gas-phase reaction MoCl3 → MoCl2 + Cl by PBE0-D3(BJ) => reactant Mo-Cl distance to the leaving group 2.239 Å, sum of Wiberg-Mayer bond orders to the leaving ligand 0.98, reciprocal of the compliance constant of the bond that breaks 265 N/m, Bader charge of the leaving ligand in the reactant -0.52 e, electronic dissociation energy to frozen fragments 393 kJ/mol
gas-phase reaction MoCl(NH2)4 → Mo(NH2)4 + Cl by PBE0-D3(BJ) => reactant Mo-Cl distance to the leaving group 2.374 Å, sum of Wiberg-Mayer bond orders to the leaving ligand 0.65, reciprocal of the compliance constant of the bond that breaks 140 N/m, Bader charge of the leaving ligand in the reactant -0.63 e, electronic dissociation energy to frozen fragments 425 kJ/mol